Simulation summary

Within rev-vdW-DF2, the reaction MoCl5(g) + 5/2 SiH4(g) → Mo(s) + 5/2 SiCl2(g) + 5 H2(g), per Mo atom deposited (remark: this method missed its lab check, putting depositions too far uphill) is found to have an electronic reaction energy of 0.17 eV, a reaction free energy with each gas at 1 bar (200 °C) of -2.53 eV, a reaction free energy with each gas at 1 bar (300 °C) of -3.04 eV and a reaction free energy with each gas at 1 bar (400 °C) of -3.55 eV.
the reaction RuCp2(g) + 10 O2(g) → Ru(s) + 10 CO2(g) + 5 H2(g) was studied in optB88-vdW//rev-vdW-DF2 (remark: this method missed its lab check, putting depositions too far uphill), where its electronic reaction energy equals -40.96 eV, its reaction free energy with each gas at 1 bar (200 °C) equals -43.59 eV, its reaction free energy with each gas at 1 bar (300 °C) equals -44.02 eV and its reaction free energy with each gas at 1 bar (400 °C) equals -44.48 eV.